First-principles data

crystal & system & method & remark & result \\
\hline
a-HfO$_{2}$ with 6.7 F/nm² & reaction F* + HfCp(NMe2)3 → NMe2* + Hf(C5H5)F(NMe2)2 (HfCp(NMe2)3 = (cyclopentadienyl)tris(dimethylamido)hafnium), 1.19 nm² supercell & ωB97M-V//r²SCAN+rVV10 & not checked against measurements; one patch of a glass that a learned potential made; the slab has a lower form & ΔE, separated reactants → adsorbed products -1.87 eV; ΔE$_{rxn}$ (separated reactants → separated products) -0.21 eV; desorption energy E$_{des}$ of the gas-phase product 1.66 eV \\
clean (100) surface of TiN & bis(ethylcyclopentadienyl)ruthenium adsorbed on a full inhibitor layer of 1,3-diisopropylimidazol-2-ylidene (bound by IiPr → C9H15N2* + ½ H2; 1.7 per nm²), less one molecule per cell,, 1.78 nm² supercell & transition-state theory on optB88-vdW//r²SCAN+rVV10 & not checked against measurements; its electronic state is in doubt; with estimated vibrations & Arrhenius desorption activation energy of the intact molecule at 250 °C 1.22 eV; log10 of the rate constant for non-dissociative desorption in s⁻¹ at 150 °C 3.7; log10 of the rate constant for non-dissociative desorption in s⁻¹ at 250 °C 6.5; log10 of the rate constant for non-dissociative desorption in s⁻¹ at 350 °C 8.4 \\